{"compound": "Al(CH3CH(CH2)CH3)Cl adsorbed on Al/Cu-terminated θ-CuAl2(101)", "method": "rev-vdW-DF2", "shortest interfacial Al–Cu bond, adsorbate Al to surface Cu [Å]": 2.38, "shortest Al(adsorbate)–Al(surface) bond length [Å]": 2.78, "shortest interfacial Cl–Al bond, adsorbate Cl to surface Al [Å]": 2.78, "Al–C bond length in the adsorbate [Å]": 1.97, "max. C-C bond length (adsorbate) [Å]": 1.54, "Al–Cl bond length in the adsorbate [Å]": 2.23}